r2SCAN meta-GGA gives Cs$_8$Ga$_5$H$_{15}$ (Fd-3, #203) an energy offset between the first and second valence bands of 0.00 eV.

r2SCAN meta-GGA predicts that ZnSc2(SeO3)4 (Pc) has an energy offset between the first and second valence bands of 0.00 eV.

r2SCAN+rVV10 gives KYTeS (R3m) an energy offset between the first and second valence bands of 0.00 eV.

r2SCAN+rVV10 gives Na3DyI6 (C2) an energy offset between the first and second valence bands of 0.00 eV.

r2SCAN meta-GGA predicts that Zr$_2$TiPt$_4$Sb$_4$ (I-42m, #121) has an energy offset between the first and second valence bands of 0.17 eV.

r2SCAN+rVV10 gives SrCd$_2$Cl$_6$ (P-31m, #162) an energy offset between the first and second valence bands of 0.00 eV.

r2SCAN+rVV10 gives Sr$_4$P$_2$BrCl (P2/m, #10) an energy offset between the first and second valence bands of 0.00 eV.

r2SCAN meta-GGA predicts that Ag$_2$Mg$_3$Cl$_8$ (C2/m, #12) has an energy offset between the first and second valence bands of 0.31 eV.

r2SCAN+rVV10 gives CsTl$_3$In$_2$Cl$_6$ (C2/m, #12) an energy offset between the first and second valence bands of 0.20 eV.

r2SCAN meta-GGA predicts that Sr$_3$In$_2$O$_5$F$_2$ (I4/mmm, #139) has an energy offset between the first and second valence bands of 0.00 eV.

r2SCAN+rVV10 gives C$_8$H$_6$Br$_4$ (P-1, #2) an energy offset between the first and second valence bands of 0.01 eV.

r2SCAN meta-GGA predicts that K5HF4 (C2/m) has an energy offset between the first and second valence bands of 2.81 eV.

r2SCAN+rVV10 gives HgGaAlTe4 (I-4) an energy offset between the first and second valence bands of 0.00 eV.

r2SCAN+rVV10 predicts that Rb$_2$GeBr$_2$Cl$_4$ (I4/mmm, #139) has an energy offset between the first and second valence bands of 0.00 eV.

r2SCAN meta-GGA predicts that Cs$_2$PtHgH$_6$ (P-3m1, #164) has an energy offset between the first and second valence bands of 0.39 eV.

r2SCAN meta-GGA predicts that RbNa$_3$Li$_{12}$Si$_4$O$_{16}$ (I4/m, #87) has an energy offset between the first and second valence bands of 0.04 eV.

r2SCAN+rVV10 gives magnesium thiogallate (MgGa$_2$S$_4$) (R-3m, #166) an energy offset between the first and second valence bands of 0.00 eV.

r2SCAN+rVV10 gives C$_{14}$H$_{23}$NO$_2$ (P-1, #2) an energy offset between the first and second valence bands of 0.12 eV.

r2SCAN meta-GGA gives Ga3AlO6 (R-3) an energy offset between the first and second valence bands of 0.02 eV.

r2SCAN meta-GGA predicts that Fr$_3$(HSeO$_4$)(SeO$_4$) (Cm, #8) has an energy offset between the first and second valence bands of 0.02 eV.

r2SCAN meta-GGA gives monoclinic double perovskite strontium yttrium niobate an energy offset between the first and second valence bands of 0.00 eV.

r2SCAN+rVV10 gives C$_{14}$H$_{20}$Cl$_2$N$_2$Na$_2$O$_7$S$_2$ (C2, #5) an energy offset between the first and second valence bands of 0.00 eV.

r2SCAN meta-GGA predicts that rubidium magnesium hydride (RbMgH$_3$) (R-3m, #166) has an energy offset between the first and second valence bands of 0.43 eV.

r2SCAN meta-GGA gives RbPTeO$_5$ (P-1, #2) an energy offset between the first and second valence bands of 0.01 eV.

r2SCAN meta-GGA predicts that lanthanum fluoride selenide (LaSeF) (P-6m2, #187) has an energy offset between the first and second valence bands of 0.00 eV.

r2SCAN+rVV10 gives C5H9ErN2O8 (C2221) an energy offset between the first and second valence bands of 0.02 eV.

r2SCAN meta-GGA gives Ag3Bi7S12 (C2/m) an energy offset between the first and second valence bands of 0.26 eV.

r2SCAN meta-GGA gives SrTa$_2$N$_4$ (Cmcm, #63) an energy offset between the first and second valence bands of 0.00 eV.

r2SCAN meta-GGA gives Tm$_3$CuSiS$_7$ (P6$_3$, #173) an energy offset between the first and second valence bands of 0.00 eV.

r2SCAN meta-GGA predicts that tristrontium tungstate (Sr$_3$WO$_6$) (P2$_1$/c, #14) has an energy offset between the first and second valence bands of 0.00 eV.

r2SCAN meta-GGA predicts that FrKHfO$_3$ (Cmcm, #63) has an energy offset between the first and second valence bands of 0.09 eV.

r2SCAN+rVV10 predicts that Cs3RbK4Cl8 (R-3m) has an energy offset between the first and second valence bands of 0.00 eV.